HSE06 run on Ga vacancy decorated with H near the interface of an Al2O3 overlayer on GaN(0001), d = 0.8 Å into GaN, interface 1: Ga-polar GaN(0001)/Al2O3 (remark: one site in one model) finished: net spin moment (charge state +4) = 0.00 μB, length of the H atom's shortest bond, to N (charge state +4) = 1.013 Å, intrinsic atomic orbital (IAO) charge of the H atom (charge state +4) = 0.30 e
PBEsol with a finer k-mesh on r²SCAN+rVV10 geometries run on a shorted capacitor of wurtzite AlN (0001) between Ru(0001) electrodes, 8 cation planes thick, hcp Ru strained to fit the film, abrupt single-domain model, with 2/3 N added for each outermost cation at its top interface (remark: not checked against measurements) finished: energy difference between the polarities (polarized up minus down) = -1.46 J/m²
HSE06 run on c-boron nitride, vanadium atom occupying a B lattice site, charge +1, spin 1/2, about D2d symmetry, nucleus: B with 4 N at 1.55 to 1.56 Å, 5.13 Å from the atom with the most spin, mean of 8 alike (remark: in a test radical the isotropic part was over 25% off the all-electron value) finished: principal ¹¹B hyperfine value (smallest in size) = 0.09 MHz, principal ¹¹B hyperfine value (middle in size) = 0.23 MHz, principal ¹¹B hyperfine value (largest in size) = 0.66 MHz, core-polarization part of the isotropic ¹¹B hyperfine coupling = -0.02 MHz
r²SCAN+rVV10 run on free-standing (110) film of 10 cation layers cut from zinc blende (F-43m) ZnO, indexed with a = 4.5 Å, b = 4.5 Å, c = 4.5 Å, (2×2) slab, each surface with 3 adsorbed H2O per 58 Å² (remark: the same calculation in HSE06 missed its lab check; sensitive to the arrangement of H; the k-mesh can miss a band edge) finished: ionisation energy (from the bulk band edge, mean of both faces) = 4.80 eV
r2SCAN run on amorphous In-Ga oxide (In:Ga = 1:2), Ga atom (bonded to 4 O; to 5 O without the defect; 2.47 Å from the defect) at interstitial H (charge -1; as a hydroxyl; nearest metals Ga at 2.4 Å, Ga at 2.5 Å, Ga at 2.5 Å, In at 2.9 Å and Ga at 3.2 Å) (remark: not checked against measurements; a learned potential made the glass; metals trap two of the electrons, and in HSE06 such forms are almost never as stable as charge +1; without the cell's charged background, about 0.2 eV higher per unit of positive charge; with the core hole its sign may differ) finished: initial-state Ga 1s binding-energy shift (relative to its element's mean in the defect-free film) = 0.30 eV, initial-state Ga 1s binding-energy shift (relative to the same atom without the defect) = -0.07 eV
r2SCAN run on amorphous In-Zn oxide (In:Zn = 1:5), O atom (bonded to 1 In and 2 Zn; 3.77 Å from the defect) at interstitial H (charge +1; as a hydroxyl; nearest metals Zn at 2.4 Å, Zn at 2.5 Å, Zn at 2.5 Å, Zn at 2.6 Å and In at 2.7 Å) (remark: such values missed their lab check; a learned potential made the glass; the sign means little, as η is near 1) finished: quadrupole coupling C_Q of ¹⁷O = 3.43 MHz, field-gradient asymmetry η = 0.99
PBEsol run on tetragonal P42/nmc Hf0.5Zr0.5O2 with Sc substituting 3.12% of the cation sites and F substituting 1.56% of the anion sites, no applied stress, one SQS realization with cell contents Zr16Hf15ScO63F (remark: not checked against measurements) finished: mean optical permittivity = 5.34
r2SCAN run on Ti2N [P42/mnm], interstitial Rh finished: magnetic moment of Rh = 0 μB, relaxation volume = 14.3 Å³, shortest Rh-Ti distance = 2.27 Å, shortest Rh-N distance = 2.64 Å
binary-encounter-Bethe (BEB) theory on G0W0 levels//ωB97X-D3(BJ) run on gaseous GeCl2I2, name: dichlorodiiodogermane (remark: not checked against measurements) finished: total electron-impact ionization cross section at 100 eV = 18.7 Å², total electron-impact ionization cross section at 200 eV = 13.8 Å², total electron-impact ionization cross section at 500 eV = 7.64 Å², total electron-impact ionization cross section at 1000 eV = 4.51 Å²
r²SCAN+rVV10//rev-vdW-DF2 run on Mo(NH3)P(PF3)_ads → MoP(PF3)_ads + NH3_ads on Mo2N(001) (β phase, Mo/N surface termination) (remark: this method puts whole depositions too far uphill; the program warned about an electronic state) finished: reaction energy (each species adsorbed separately) = 0.06 eV
ωB97M-V/SMD//B3LYP-D4 run on wet-etch step in which H3PO4 in water breaks the Al-N bond of the AlN cluster model AlF2(H2O)-NHAl(OH)2(H2O), explicit solvation by 3 further H2O, 1 mol dm⁻³ etchant, mechanism in which the metal first coordinates the new ligand (remark: this method missed its lab check; rough, as its top isn't a saddle; the metal has fewer neighbors than in many solids, so may react far more easily than its film; the metal may hold too few waters; ωB97M-V's barriers on metals are below measured ones; forms with a further bridge, which can be much lower, were left out) finished: Gibbs energy barrier at 25 °C (largest rise from the reactants or any minimum reached first) = 55.8 kJ/mol, log10 of the Eyring rate per bond in s⁻¹ (25 °C, 1 mol/L of etchant) = 3.0
HSE06 on r²SCAN geometries run on amorphous Ga-Zn-O with Ga:Zn = 1:2, Zn atom (bonded to 5 O at 1.98 to 2.25 Å), non-defective cell, melt-quench realization 6 (remark: such values missed their lab check; a learned potential made the glass) finished: quadrupole coupling C_Q of ⁶⁷Zn = 11.4 MHz
DD-PBE0 run on substitutional F on the O site in amorphous In-Ga-O (In:Ga = 3:1), where the host O had one 2.01 Å bond to Ga and three bonds to In of 2.07, 2.08 and 2.28 Å (remark: a learned potential made the glass; not checked against measurements; one site in one model) finished: Fermi level, counted upwards from the conduction band minimum, at which the ion takes two electrons and parts into a neutral O vacancy and a distant ion (charge +1) = 0.31 eV
r2SCAN run on non-crystalline In–Ga–Zn oxide with [In]:[Ga]:[Zn] = 5:1:6, In atom (bonded to 5 O; 2.61 Å from the defect) at interstitial H (charge +1; as a hydroxyl; nearest metals Zn at 2.2 Å, In at 2.5 Å, Zn at 2.5 Å, In at 2.5 Å and In at 2.6 Å) (remark: such values missed their lab check, which had only other elements; a learned potential made the glass; the sign means little, as η is near 1) finished: quadrupole coupling C_Q of ¹¹⁵In = -178 MHz, field-gradient asymmetry η = 0.91
rev-vdW-DF2 run on AlF2 on Al-terminated D0₂₃-ZrAl3(110) finished: shortest bond from adsorbate Al to surface Zr = 2.75 Å, shortest bond from adsorbate Al to surface Al = 2.81 Å, shortest bond from adsorbate F to surface Al = 1.90 Å, longest Al-F bond length within the adsorbate = 1.84 Å
r2SCAN run on amorphous In-Ga-O with In:Ga = 1:5, O atom (bonded to 1 In and 2 Ga at 1.84 to 2.12 Å), non-defective cell, melt-quench realization 7 (remark: such values missed their lab check; a learned potential made the glass) finished: quadrupole coupling C_Q of ¹⁷O = 3.57 MHz, field-gradient asymmetry η = 0.31
HSE06 run on single Si vacancy in the near-interface region of Si4O5N2 on (001)-oriented Si, 3.3 Å into the Si from interface 2, at a site bonded to 4 Si (remark: one site in one model; includes a wider rearrangement of the stack; the carrier is trapped on other atoms nearby; its rebonding leaves an atom further out short of a bond; not converged with the cell's size; a broken-symmetry spin state; this method missed its lab check; includes rebonding) finished: mass-weighted displacement ΔQ between the charge states (0/-2) = 16.4 amu^½ Å
r²SCAN ΔSCF on r²SCAN+rVV10 geometries run on α-cristobalite SiO2(101) slab with single (Q3) silanols at a coverage of 4.9 nm⁻², C atom (in a molecule with no bond to the surface; bonded to 3 H and C; C-C 1.52 Å) of intact adsorbed Zr(NEtMe)4, adsorbed at an areal density of 0.61/nm² (remark: not checked against measurements; at best metastable, as a reacted form is lower) finished: core-level C 1s binding-energy shift (relative to C bonded to 3 H and C in gaseous Zr(NEtMe)4) = 0.39 eV, initial-state part of the C 1s shift (relative to C bonded to 3 H and C in gaseous Zr(NEtMe)4) = 0.94 eV, final-state (screening) part of the C 1s shift (relative to C bonded to 3 H and C in gaseous Zr(NEtMe)4) = -0.55 eV
LAK on r²SCAN geometries run on amorphous Ga-Zn-O with Ga:Zn = 1:1, O atom (bonded to 1 Ga and 3 Zn; 2.67 Å from the defect) at an O vacancy with one H 2.2 Å away (charge -1; as H on metal; the missing O was bonded to 2 Ga and 2 Zn; the metals nearest to the vacant site are Ga at 1.4 Å, Ga at 1.6 Å, Zn at 2.1 Å, Zn at 2.6 Å and Zn at 2.7 Å) (remark: such values missed their lab check; a learned potential made the glass; metals trap two of the electrons) finished: quadrupole coupling C_Q of ¹⁷O = 2.42 MHz
ωB97M-V//ωB97X-D3(BJ) run on gas-phase reaction TiF4 + CH3SH → Ti(CH3S)F3 + HF (remark: this method missed its lab check on transition metals' reaction enthalpies) finished: reaction enthalpy at 298 K = 84.2 kJ/mol, Gibbs energy of reaction at 100 °C and 1 bar = 83.4 kJ/mol, Gibbs energy of reaction at 200 °C and 1 bar = 83.7 kJ/mol, Gibbs energy of reaction at 300 °C and 1 bar = 84.0 kJ/mol, Gibbs energy of reaction at 400 °C and 1 bar = 84.3 kJ/mol
r2SCAN run on MgO [Fm-3m], Zr on Mg's site, net spin 1 μB at charge +1 and 2 μB at charge 0 (remark: this method missed its lab check) finished: transition level above valence band (+1/0) = 5.08 eV, transition level below conduction band (+1/0) = 0.61 eV
PBEsol on HSE06 geometries run on aluminum nitride, Zr atom occupying an Al lattice site complexed with an Y atom occupying an Al lattice site (Zr_Al–Y_Al), charge 0, spin 1/2, about Cs symmetry, nucleus: Y with 5 N at 2.16 to 2.93 Å, part of the defect, 3.15 Å from the atom with the most spin finished: net spin on the atom (in its Voronoi cell) = 0.111 electrons
harmonic transition-state theory on r²SCAN+rVV10//rev-vdW-DF2 run on the reaction Al(CH3CH(CH2)CH3)(iPr-amd)* → Al(iPr-amd)* + CH3CH(CH2)CH3* on Al/Cu-terminated θ-CuAl2(101), iPr-amd: N,N'-diisopropylacetamidinate (remark: the same calculation in rev-vdW-DF2 missed its lab check on barriers) finished: log10 of the forward rate constant in s⁻¹ (200 °C) = 6.6, log10 of the forward rate constant in s⁻¹ (300 °C) = 7.8, log10 of the forward rate constant in s⁻¹ (400 °C) = 8.7, log10 of the backward rate constant in s⁻¹ (300 °C, per site at unit coverages) = 10.1
HSE06 run on tetragonal GaAlSb2 [P-4m2], Cr atom occupying a Ga lattice site (Cr_Ga), ordered alloy finished: distance from the Cr atom to its nearest neighbour, Sb (charge 0) = 2.66 Å, displacement of the Cr atom from the lattice site (charge 0) = 0.10 Å, distance from the Cr atom to its nearest neighbour, Sb (charge -1) = 2.68 Å, displacement of the Cr atom from the lattice site (charge -1) = 0.03 Å, distance from the Cr atom to its nearest neighbour, Sb (charge -2) = 2.68 Å, displacement of the Cr atom from the lattice site (charge -2) = 0.02 Å
r2SCAN run on In_Hf point defect close to the interface of amorphous HfO2 on amorphous In3GaZn2O8, site in the amorphous HfO2 film, 1.2 Å off interface 2, CN = 6 (O) (remark: one site in one model; shallow levels aren't counted) finished: stable charge with the Fermi level at the VBM of amorphous In3GaZn2O8 = 1 e, stable charge with the Fermi level at the CBM of amorphous In3GaZn2O8 = -1 e
HSE06 on r²SCAN geometries run on non-crystalline In–Ga–Zn oxide with [In]:[Ga]:[Zn] = 3:1:1, Ga atom (bonded to 4 O; to 5 O without the defect; 3.86 Å from the defect) at an O vacancy holding two H (charge 0; as two H on metals; the missing O was bonded to 2 In and 1 Ga; nearest metals In at 1.8 Å, Ga at 2.0 Å, In at 2.9 Å, Zn at 3.1 Å and In at 3.3 Å) (remark: such values missed their lab check; a learned potential made the glass; includes a lasting rearrangement of the glass) finished: quadrupole coupling C_Q of ⁷¹Ga = -29.4 MHz
harmonic transition-state theory on rev-vdW-DF2 run on SiH3CH3(ads) → CH3(ads) + SiH3(ads) on NbSi2(10-12) (Si termination, I precoverage 5.2 nm⁻²), supercell area of 1.53 nm² (remark: this method missed its lab check on clean surfaces' barriers; the surface itself rearranges; the layer rearranges into a higher form than its reference, and a lower one may exist; a lower path, on which other bonds change too, may exist) finished: log10 of the reaction probability per collision from the gas (300 °C, if the layer doesn't block it) = -17.3
HSE06 run on monoclinic hafnium oxide, Zr atom occupying a Hf lattice site complexed with a Ti atom occupying a Hf lattice site (Zr_Hf–Ti_Hf), charge -2, spin 1, about C1 symmetry, nucleus: Hf with 7 O at 2.05 to 2.27 Å, 3.39 Å from the atom with the most spin (remark: hardly checked against measurements for such a metal; the isotropic part lacks core polarization) finished: isotropic ¹⁷⁷Hf hyperfine coupling a = 2.67 MHz, axial ¹⁷⁷Hf hyperfine coupling b (A∥ = a + 2b) = -0.07 MHz
LDA run on antipolar orthorhombic (Pbca) ZrO2 with Nd on 6.25% of the cation sites and compensating vacancies on 1.56% of the O sites, clamped to the polar phase's (111) plane at +2% biaxial strain, in its own lowest orientation, one quasi-random Zr30Nd2O63 cell (remark: not checked against measurements) finished: shortest edge of the pseudocubic cell = 5.060 Å, middle edge of the pseudocubic cell = 5.101 Å, longest edge of the pseudocubic cell = 5.264 Å
PBEsol on rescaled r²SCAN geometries run on Mo [Im-3m], F-S pair (F off-centre on a vacant Mo site and S on Mo's site), 108-site supercell, 2.67 Å apart, on lattice sites 2.73 Å apart, sharing no host neighbours, F beside 4 Mo (remark: the same calculation in r2SCAN missed its lab check on indium's pairs in Cu and Ag; may include binding to the vacancy beside F) finished: binding energy (positive if they attract) = 1.109 eV
HSE06 run on Ga_Si near the Si3N4/GaN polar-face interfaces, 2.6 Å into the amorphous Si3N4 from interface 1, the Ga face, (0001), of GaN against Si3N4, at a site bonded to 4 N, Fermi level at the VBM of GaN, against α-Ga and Si (remark: one site in one model; the defect moves or rebonds away from this site; a hybrid's energy for a metal is a doubtful reference; not checked against measurements) finished: formation energy (charge 0) = 3.86 eV, formation energy (charge -1) = 4.68 eV
a mean-field microkinetic model on optB88-vdW//rev-vdW-DF2 (worse than guessing on published processes) run on thermal ALD of TiSi2 on Si/Ti-terminated C54-TiSi2(131) (axes a < b < c) from Ti(C6H6)2, then SiHCl3, then H2, doses: 10 Pa for 2 s then 100 Pa for 10 s then 100 Pa for 10 s, with 5 s purges (remark: this model missed its lab check; the model has no sink for the precursor's carbon, so any that stays limits growth; some by-products' volatility is assumed; no growth of TiSi2, with solid SiC favoured; that may be false, as this functional puts deposition too far uphill) finished: net Si growth per cycle (200 °C) = 0.025 atoms/nm², net Ti growth per cycle (200 °C) = 0.013 atoms/nm²